Calculated properties

CuO3Ta (R-3c, #167), temperature: 300 | Boltzmann equation in the hybrid HSE06 | mean lattice thermal conductivity in HSE06 at 300 K: 5.48 W/(m K) | lattice thermal conductivity in its worst direction at 300 K by the Boltzmann equation in HSE06: 5.13 W/(m K) | ratio of the best direction's lattice thermal conductivity to the worst's at 300 K by the Boltzmann equation in HSE06: 1.21 | mean width of the phonons, as a share of their frequency, in HSE06 at 300 K: 4.3 % | share of the lattice thermal conductivity that is tunnelling between modes at 300 K by the Boltzmann equation in HSE06: 11.20 %
Cs2PtSn12 (Fm-3, #202) | r2SCAN | density: 4.51 g/cm³ | energy above competing phases: 169 meV/atom | cohesive energy: 3.13 eV/atom
B3F5O2 (P2_1/c, #14) | r2SCAN | static dielectric constant: 2.9
Rb10Pt9S14 (R3m), (10-14) surface | r2SCAN (remark: may be polar) | surface energy: 0.36 J/m2